Within PBEsol, Pb on the As site (Pb_As) in Cu5SnAs (P4/mmm) (1 in every 4 substituted) is found to have an energy of substitution of 1.1 eV.
Within r2SCAN+D4, As substituting for Se in CsHg2InSe4 (I222) (1 in 16) (remark: doubtful: it includes the strain energy of another functional's geometry) is found to have an energy of substitution of 1.7 eV.
Within r2SCAN+rVV10, Hf on the Te site (Hf_Te) (6-fold site) in Te4O9 (R-3) (1 in every 16 substituted) (remark: doubtful) is found to have an energy of substitution of -4.7 eV.
Te on the Sn site (Te_Sn) in Sr3Sn2O7 (Cmcm) (1 in every 4 substituted) was studied in SevenNet-0 (machine-learned potential), where its energy of substitution equals 2.5 eV.
Within HSE06, Y substituting for Mg in AlB2-type MgB2 (P6/mmm) (1 in 8) is found to have an energy of substitution of -1.5 eV.
Within MACE-MPA-0 (machine-learned potential), Zn on the Pt site (Zn_Pt) (site 1 of 5) in Pt12AuSb3 (P4/mmm) (1 in every 24 substituted) is found to have an energy of substitution of -1.1 eV.
Cd on the Al site (Cd_Al) in InAl2 (P-3m1) (1 in every 18 substituted) was studied in PET-OMAD-S (machine-learned potential), where its energy of substitution equals 0.1 eV.
P on the O site (P_O) in MgCdZn2O4 (I-4) (1 in every 16 substituted) was studied in SOGGA (remark: doubtful: it includes the strain energy of another functional's geometry), where its energy of substitution equals 4.8 eV.
Within LDA, C on the N site (C_N) (site 1 of 8) in ScInAl2N4 (P3m1) (1 in every 32 substituted) (remark: doubtful: it includes the strain energy of another functional's geometry) is found to have an energy of substitution of 4.1 eV.
Zn substituting for Nb in D022 NbPd3 (I4/mmm) (1 in 9) was studied in r2SCAN, where its energy of substitution equals 0.3 eV.
Within r2SCAN, Ni substituting for Sn in stannite Cu2CdSnSe4 (I-42m) (1 in 4) is found to have an energy of substitution of 1.1 eV.
Within PBEsol, Hf substituting for Sc in ScZrRuIn (P4mm) (1 in 8) is found to have an energy of substitution of 0.5 eV.
Li on the Zn site (Li_Zn) (next to 1 S and 3 Se) in Cd2Zn3SSe4 (C2) (1 in every 9 substituted) was studied in r2SCAN, where its energy of substitution equals 0.4 eV.
Bi on the Te site (Bi_Te) (next to 3 As) in Sn2As2Te5 (P-3m1) (1 in every 20 substituted) was studied in rVV10 (remark: doubtful), where its energy of substitution equals -0.1 eV.
Sn on the Al site (Sn_Al) (next to 2 Ni and 6 Ru) in Ru6NiAl7 (R-3) (1 in every 14 substituted) was studied in TM (remark: doubtful: it includes the strain energy of another functional's geometry), where its energy of substitution equals 0.8 eV.
Pt substituting for Co in HfCo2Al5 (I4/mmm) (1 in 8) was studied in PBEsol, where its energy of substitution equals -0.8 eV.
Te substituting for As (site 2 of 2) in In6PAs2Sb3 (P3m1) (1 in 6) was studied in r2SCAN+SOC (remark: doubtful: it includes the strain energy of another functional's geometry), where its energy of substitution equals 0.3 eV.
Ge on the Bi site (Ge_Bi) in Cs4Au2AsBi (Amm2) (1 in every 4 substituted) was studied in SOGGA (remark: doubtful: it includes the strain energy of another functional's geometry), where its energy of substitution equals 1.0 eV.
Te on the Se site (Te_Se) (site 2 of 2) in Cd2Zn2SSe3 (Amm2) (1 in every 12 substituted) was studied in HSE06 (remark: doubtful: it includes the strain energy of another functional's geometry), where its energy of substitution equals 0.6 eV.
Cu substituting for W in WP2 (Cmc21) (1 in 12) was studied in r2SCAN, where its energy of substitution equals 2.6 eV.
O on the N site (O_N) in CaNiCN (P4/nmm) (1 in every 8 substituted) was studied in HSE06, where its energy of substitution equals -2.0 eV.
Ta on the Zr site (Ta_Zr) (site 3 of 3) in ScZr5Ru4 (P4/mmm) (1 in every 20 substituted) was studied in PET-MAD-S 1.6 (machine-learned potential), where its energy of substitution equals 0.6 eV.
Cr on the Al site (Cr_Al) in MoSi2-type Au2Al (I4/mmm) (1 in every 9 substituted) was studied in PBEsol, where its energy of substitution equals 1.3 eV.
Within PBEsol, K on the Ba site (K_Ba) in BaCa2LaAg4 (R-3m) (1 in every 4 substituted) is found to have an energy of substitution of 1.1 eV.